r2SCAN+rVV10 predicts that a surface Cu atom (bonded to 9 Cu, and to Cl of the adsorbate; level with the adsorbate-free surface's top heavy atom; one of 6 alike) beside the adsorbed product of the step WCl4* → WCl3* + Cl* (earlier: WCl5 dissociates at its bond to Cl) on adsorbate-free Cu (111) facet (θ = 1.14 nm⁻²) (remark: the product may have lower forms) has a d_min(Cu–Cu) of 2.48 Å, an upper end of the Cu–Cu bond-length range of 2.60 Å and a Cu(surface)-Cl(adsorbate) bond distance of 2.39 Å.